the transition state for inward diffusion of N at RuAl(110) with mixed Al/Ru termination (between the most favorable site in the first 2.15 Å below the surface and the most favorable one 2.15–4.3 Å down, 1.3 N atoms/nm²) was studied in rev-vdW-DF2, where its maximum displacement of the host atoms equals 0.69 Å and its host deformation energy equals 1.37 eV.

Within rev-vdW-DF2, atomic P on the Si/Ti-terminated C54-TiSi2(131) surface (a < b < c, areal density 1.4 P nm⁻², lowest-energy site) is found to have a maximum displacement of the host atoms of 0.15 Å and a host deformation energy of 0.17 eV.

an interstitial B atom beneath the Mo(111) surface (B coverage of 1.9 atoms/nm², most favorable site at most 2.15 Å beneath the surface) was studied in rev-vdW-DF2 (remark: a host atom moved far off its site), where its maximum displacement of the host atoms equals 1.21 Å and its host deformation energy equals 2.15 eV.